[RPBE] Rh(111)-supported Ti3 cluster, lowest form found, unreacted with the surface (remark: the same calculation in r2SCAN+rVV10 missed its lab check): average adatom–adatom binding energy per atom of the cluster, isolated-adatom reference (positive = attractive) = -0.19 eV, excess energy per atom relative to the bulk metal = -0.91 eV, energy released per atom on forming the adsorbed cluster from free gas-phase atoms (positive if exothermic) = 5.72 eV
[r2SCAN] cubic boron arsenide (F-43m), Ni_B center, net spin 2 μB at charge -1 and 1 μB at charge -2 (remark: such values missed their lab check): energy released on relaxing charge state -1 from the equilibrium geometry of charge state -2 to its own = 0.15 eV, Huang–Rhys S of the final charge state -1 after a vertical transition at the geometry of charge state -2 = 7.1, effective phonon energy at charge -1, -1/-2 configuration coordinate = 20 meV, energy released on relaxing charge state -2 from the equilibrium geometry of charge state -1 to its own = 0.13 eV, Huang–Rhys S of the final charge state -2 after a vertical transition at the geometry of charge state -1 = 6.4, effective phonon energy at charge -2, -1/-2 configuration coordinate = 20 meV
[HSE06] cubic indium oxide, Ga_In-N_O, charge 0, spin 1/2, on the In site with 6 O at a mean 2.19 Å, about C1 symmetry, nucleus: In with 5 O at 2.10 to 2.22 Å and 1 N at 2.49 Å, 2.49 Å from the atom with the most spin: indium-115 quadrupole coupling constant eQV_zz/h = -129 MHz, asymmetry parameter of the electric-field-gradient (EFG) tensor = 0.59, atomic spin population (Voronoi partitioning) = 0.013 electrons, atomic s spin population ρs (PAW sphere) = -0.007 electrons, spin-up minus spin-down p occupation in the atom's PAW sphere = 0.003 electrons, Nd↑ − Nd↓ in the atom's PAW sphere = 0.012 electrons
[r2SCAN+rVV10] short-circuited TiN(111)/Hf0.5Zr0.5O2(001)/TiN(111) capacitor with a polar Pca2_1 film and Ti-terminated electrodes, 8 cation planes thick, ordered alloy, rock-salt TiN strained to fit the film, abrupt single-domain model, polarization counted from cubic fluorite, with Pt in place of the metal of the electrode's first plane at its top interface, polarized away from the top interface (remark: the same calculation in HSE06 missed its lab check; an electrode reconstructed; the film became distorted at an interface): φBn at the interface where P points from the electrode into the film = 2.62 eV, EC − EF at the interface that the polarisation points towards = 0.56 eV, hole barrier Φh at the interface with negative bound polarization charge = 1.96 eV, EF − EV at the interface that the polarisation points towards = 4.01 eV
[HSE06] hafnon (hafnium silicate), Al_Si-P_Si, charge +1, spin 1/2, about Cs symmetry, nucleus: Al with 4 O at 1.70 to 1.81 Å, part of the defect, 1.81 Å from the atom with the most spin (remark: the sign means little, as η is near 1): ²⁷Al nuclear quadrupole coupling constant (NQCC) = 13.2 MHz, asymmetry parameter of the electric-field-gradient (EFG) tensor = 0.97
[HSE06] diamond cubic Si (Fd-3m), Ge on Si's site next to interstitial Si, net spin 1 μB at charge +1 and 0 μB at charge 0, in a metastable form at charge +1 (remark: it has rearranged away from the named sites; one charge is never the lowest (negative U); such values missed their lab check): energy released on relaxing charge state +1 from the equilibrium geometry of charge state 0 to its own = 0.24 eV, Huang–Rhys S of the final charge state +1 after a vertical transition at the geometry of charge state 0 = 23, effective phonon energy at charge +1, +1/0 configuration coordinate = 10 meV, energy released on relaxing charge state 0 from the equilibrium geometry of charge state +1 to its own = 0.34 eV, Huang–Rhys S of the final charge state 0 after a vertical transition at the geometry of charge state +1 = 23, effective phonon energy at charge 0, +1/0 configuration coordinate = 15 meV
[optB88-vdW//rev-vdW-DF2] reaction ScCl3* + Si* → ScCl2* + SiCl* on Sc/Si-terminated ScSi(010) (axes c < a < b) (remark: this method puts whole depositions too far uphill; a bond is so stretched that an adsorbate may be little more than its pieces): reaction energy for separately adsorbed reactants and products = 1.81 eV
[HSE06-D3(BJ) on r2SCAN+rVV10 geometries] one O2 molecule on free-standing monolayer h-BN with a triangular nine-atom hole (six B and three N) whose 9 rim atoms each carry one H, in its physisorption well: net spin magnetisation = 2 Bohr magnetons, calculated E_gap(Γ) for a sheet supercell of 96 atoms = 2.18 eV
[r2SCAN] a-In–Ga–Zn–O with cation ratio In:Ga:Zn = 3:1:1, In atom (bonded to 5 O; 3.82 Å from the defect) at an O vacancy (charge +2; the missing O was bonded to 2 In and 2 Zn; nearest metals Zn at 2.1 Å, In at 2.2 Å, In at 2.4 Å, Zn at 3.1 Å and In at 3.8 Å) (remark: not checked against measurements; a learned potential made the glass; without the cell's charged background, about 0.2 eV higher per unit of positive charge; with the core hole its sign may differ): initial-state chemical shift of the In 1s binding energy from its mean in the defect-free film = 0.00 eV, In 1s binding energy shift in the initial-state approximation, relative to the same atom without the defect = 0.03 eV
[r2SCAN+rVV10] a shorted capacitor of polar (Pca21) Hf0.5Zr0.5O2 (111) between Ir(111) electrodes, 10 cation planes thick, ordered alloy, fcc Ir strained to fit the film, abrupt single-domain model, polarization counted from cubic fluorite, at the interface that the polarization points away from (remark: not checked against measurements): interfacial separation (outermost film cations to first electrode plane) = 2.95 Å, buckling of the first electrode layer = 0.16 Å, QTAIM charge per unit area on the closer half of the electrode = 0.71 e/nm², average net Bader charge of the outermost O in the film = -1.22 e, maximum O–cation rumpling at the film's termination (positive for O outward) = 1.01 Å
[r2SCAN+rVV10//rev-vdW-DF2] reaction Al(CH3CH(CH2)CH3)3* → Al(CH3CH(CH2)CH3)2* + CH3CH(CH2)CH3* on Al/Ni-terminated NiAl(110) precovered with 1.2 iPr-dad per nm², 1.64 nm² cell, iPr-dad: 1,4-diisopropyl-1,4-diazabutadiene (remark: the same calculation in rev-vdW-DF2 missed its lab check on clean surfaces' barriers): transition-state energy relative to the adsorbed reactant = 0.17 eV
[PBE0-D4//rev-vdW-DF2] gaseous Mn2(C7H12N3)2(C5H5)2 in the saturated vapor over solid Mn2(C7H12N3)2(C5H5)2 (C7H12N3 has SMILES C1CN=C2[N-]CCCN2C1), molecular crystal, space group P-1, 1 formula unit per primitive cell (remark: the same calculation in rev-vdW-DF2 missed its lab check on differences between like compounds; melting and decomposition are ignored; this method overstates metal-organics' vapor pressures, on average over tenfold; the crystal's bond lengths may be wrong, to judge by measurements; a very soft mode may overstate the entropy and pressure): vapor mole fraction yi at P_sat = 1 Torr = 0.93
[HSE06 + one-dimensional multiphonon theory] α-gallium nitride, Si_Ga-H_i, net spin 1 μB at charge +1 and 0 μB at charge 0 (remark: one charge is never the lowest (negative U); the pair isn't bound at some charges; from an extrapolated curve; such values missed their lab check badly, and real capture can be far faster): σp (direct multiphonon, 300 K, q = 0) = 3.5e-15 cm², σp (direct multiphonon, 150 K, q = 0) = 4.9e-15 cm², σp (direct multiphonon, 450 K, q = 0) = 2.9e-15 cm², Cp (300 K, direct multiphonon capture, defect charge q = 0 before capture) = 3.5e-08 cm³/s, Ea of the hole-capture cross-section σp(T) around 300 K (initial charge state q = 0) = -0.01 eV
[harmonic transition-state theory on r2SCAN+rVV10//rev-vdW-DF2] splitting of surface-bound (CH3)3CNH2 into surface-bound (CH3)3CNH and H on the molybdenum (110) surface already carrying 2.3 cyclopentadienyl ligands per square nanometer, 1.75 nm² cell (remark: the same calculation in rev-vdW-DF2 missed its lab check on clean surfaces' barriers; any barrier to entering the layer is left out; may be too fast, as any rise to the separated fragments isn't counted): log₁₀ of the reaction probability per gas-surface collision at 300 °C, without blocking by the layer = -0.3
[HSE06 ΔSCF on r2SCAN+rVV10 geometries] hydroxylated monoclinic ZrO2 (-111) facet with 4.5 μ-OH groups per nm², S atom (bonded to 2 H, and to Zr of the surface; donating an H bond to O) of intact adsorbed H2S, coverage 0.75 per nm² (remark: not checked against measurements; at best metastable, as a reacted form is lower): XPS chemical shift of S 2p3/2 vs. S bonded to 2 H in H2S(g) = -1.44 eV
[r2SCAN molecular dynamics] Cl-substituted a-HfO2 that started with 6.7 OH per nm², with 5.0 Cl per nm² replacing OH, recoil ejection of HfCl from the surface, kick along the outward normal to the group HfCl as a whole, which has 3 Hf-O and 2 Hf-Cl bonds to the surface and whose Hf lies 2.36 Å below the highest atom, 1.19 nm² cell at 0 K (remark: not checked against measurements; may be off, as the trajectory didn't conserve energy well; a learned potential made the glass; the threshold for a recoil of one of its atoms alone could be quite different): minimum recoil energy for the Hf to leave as HfClO(OH) = 12.6 eV
[RPBE-D3//r2SCAN+rVV10] HNMe2 adsorbed on bare α-Al2O3(1-102), coverage 0.82 per nm², intact: ΔE_ads (negative means binding) = -1.84 eV
[HSE06 + one-dimensional multiphonon theory] zinc-blende gallium arsenide (F-43m), Rh_Ga center, net spin 2 μB at charge 0 and 3 μB at charge -1 (remark: the spin is unsure; the carrier changes its orbital on the way; other routes probably dominate; such values missed their lab check badly, and real capture can be far faster): direct multiphonon electron capture cross-section at 300 K, charge state 0 = 4.6e-22 cm², direct multiphonon electron capture cross-section at 450 K, charge state 0 = 2e-20 cm², electron capture coefficient Cn at 300 K by direct multiphonon capture, initial charge state 0 = 2.2e-14 cm³/s, local Arrhenius activation energy of the electron-capture cross-section σn at about 300 K, trap charge 0 before capture = 0.26 eV
[PBEsol on r2SCAN geometries] extra tungsten atom in a borosilicate glass with four B to 15 Si atoms, charge +1, Fermi level at mid-gap, mean over cells' lowest sites (remark: not checked against measurements; the glass is a bond-switching model): insertion energy relative to bulk W = 6.04 eV, E_sol vs. isolated W atom = -3.11 eV
[HSE06 on r2SCAN geometries] a-In–Ga–Zn–O with cation ratio In:Ga:Zn = 3:2:1, O atom (bonded to 1 In, 1 Ga and 2 Zn at 1.88 to 2.38 Å), defect-free, quenched sample 6 (remark: such values missed their lab check; a learned potential made the glass): C_Q (e²qQ/h) of ¹⁷O = -3.24 MHz
[HSE06] near-interfacial V_O defect with one F atom added, a-ZrO2 on a-SiO2, 0.3 Å into the amorphous ZrO2 from interface 1 (remark: one site in one model; not checked against measurements): energy required to remove the F atom to a free neutral atom at fixed defect charge +1 = 6.90 eV, energy required to remove the F atom to a free neutral atom at fixed defect charge 0 = 4.74 eV, detachment energy of fluorine as a free atom when the Fermi level lies at the conduction band edge of amorphous ZrO2 = 5.01 eV
[r2SCAN on HSE06 geometries] β-gallium oxide, Hg_Ga center, charge +1, spin 1, on the Ga site with 6 O at a mean 2.00 Å, about Cs symmetry, nucleus: O with 2 Ga at 1.86 to 1.97 Å and 1 Hg at 2.15 Å, 2.15 Å from the atom with the most spin, mean of 2 alike (remark: in a test radical the isotropic part was over 25% off the all-electron value): ¹⁷O isotropic hyperfine coupling constant = -29.8 MHz, ¹⁷O dipolar hyperfine coupling T (A∥ = a_iso + 2T) = -24.8 MHz
[harmonic transition-state theory on r2SCAN+rVV10//rev-vdW-DF2] reaction Ti(CH3)2Cp2* + H* → Ti(CH3)Cp2* + CH4* on Si/Ti-terminated Ti5Si3(0001) (remark: the same calculation in rev-vdW-DF2 missed its lab check on barriers; run without spin, with rev-vdW-DF2's change with spin added; the program warned about an electronic state): lg(kf/s⁻¹) at 200 °C, site-normalised, unit coverages = -13.2, lg(kf/s⁻¹) at 300 °C, site-normalised, unit coverages = -8.3, lg(kf/s⁻¹) at 400 °C, site-normalised, unit coverages = -5.0
[r2SCAN+rVV10//rev-vdW-DF2] Hf(HBr)(NH2)Br2* formation from Hf(NH3)Br3* on Hf/N-terminated HfN(100) (remark: the same calculation in rev-vdW-DF2 missed its lab check): transition-state energy relative to the adsorbed reactant = 1.73 eV